DFT results

r²SCAN+rVV10 gives a (100)-oriented surface of C$_{30}$H$_{28}$Co$_{2}$N$_{6}$O$_{10}$ (space group P$\bar{1}$) (terminated by H (out of CH$_{2}$), with HO (out of C$_{2}$H$_{3}$O), O, H (out of CoHO), CoO (out of CoHO), CH, H, CHNO, CN, CH, C$_{2}$H$_{2}$ (out of C$_{2}$H$_{3}$O), C, C, CHNO, CH$_{2}$, CH (out of CH$_{2}$) and 2 C beneath) a local magnetic moment of the topmost Co atoms of 2.44 μB.

DFT-r2SCAN gives the (111) surface of PuIn3 (space group Pm-3m) (ending in PuIn3 over PuIn3) a local magnetic moment of the topmost Pu atoms of 5.36 μB.

DFT-r2SCAN gives a (110)-oriented surface of PtNi$_{4}$ (space group I4/m) (Ni-terminated, with Ni and Pt beneath) a local magnetic moment of the topmost Ni atoms of 1.05 μB and a local magnetic moment of the topmost Pt atoms of 0.35 μB.

DFT-r2SCAN predicts that a (112)-oriented surface of PbU (space group I4$_{1}$/amd) (PbU-terminated, with PbU beneath) has a local magnetic moment of the topmost U atoms of 2.67 μB.